Calculated properties

Compound & Space group & Case & Theory & Result \\
\hline
PbSiN$_2$ & P3m1 & - & r2SCAN+rVV10 & cell volume per atom 15.2 Å^3/atom \\
PbZnBiCl & P-6m2 & +2% biaxial strain in the (0001) plane & rev-vdW-DF2 & unit-cell edge length a 3.587 Å; unit-cell parameter c 20.58 Å; calculated density 7.489 g cm⁻³; average distance from each atom to its closest neighbor 2.872 Å; shortest bond length from Zn to its first coordination sphere 2.336 Å; longest Zn bond length in the first coordination shell 2.464 Å \\